compound	case	theory	remark	result
NH2 adsorbed on hydroxylated monoclinic HfO2(001), with 7.6 bridging OH per nm²	coverage 0.95 per nm², intact	ωB97M-V//r2SCAN+rVV10	not checked against measurements	adsorption energy E_ads (negative = exothermic) -0.91 eV
methylated amorphous SiO2 (a model of SiOCH), with 2.8 Si-CH3 and 1.4 OH per nm²	bis(cyclopentadienyl)ruthenium adsorbed on a full inhibitor layer of bis(dimethylamino)dimethylsilane (bound by SiMe2(NMe2)2 + H* → SiC4H12N* + C2H7N; 0.7 per nm²), 1.45 nm² cell	transition-state theory on rev-vdW-DF2//r2SCAN+rVV10	not checked against measurements; one patch of a glass that a learned potential made; the slab may have a lower form; with estimated vibrations	Arrhenius activation energy E_a,des for desorption of the intact molecule, T = 250 °C 0.46 eV; lg(k_des/s⁻¹), molecular desorption, T = 150 °C 10.8; lg(k_des/s⁻¹), molecular desorption, T = 250 °C 11.9; lg(k_des/s⁻¹), molecular desorption, T = 350 °C 12.6